First-principles data

Fe₆GaTl (space group P4/mmm, #123) was studied in GGA-PBEsol, where its net magnetic moment μ equals 1.7 μ_B/atom. Within HSE06 hybrid DFT, Fe₂Pt₃Co₂ (space group C2/m, #12) (remark: doubtful: the cell isn't fully relaxed) is found to have a net magnetic moment μ of 1.7 μ_B/atom. SrMg₂NiF₈ (space group P2/m, #10) (parallel spin configuration) was studied in M05, where its net magnetic moment μ equals 0.2 μ_B/atom. PuIr₃B₂ (space group P6/mmm, #191) ((0001) biaxial strain, ε∥ = +2.4%, ε⊥ = 0) was studied in HSE12s, where its net magnetic moment μ equals 0.9 μ_B/atom. Within TM, CrPd9Au2 (space group I4/mmm) (remark: doubtful) is found to have a net magnetic moment μ of 0.3 μ_B/atom. Within rev-vdW-DF2, CoPt4Fe3 (space group I4/mmm) (remark: not the ground state; doubtful: the run may have ended in a false, metastable or unconverged electronic or spin state) is found to have a net magnetic moment μ of 0.8 μ_B/atom. Within HSE06 hybrid DFT, La₂MnAlSe₆ (space group Fm3̄m, #225) is found to have a net magnetic moment μ of 0.4 μ_B/atom. Within r2SCAN meta-GGA, Zn₄CoIr₇ (space group C2, #5) is found to have a net magnetic moment μ of 0.2 μ_B/atom.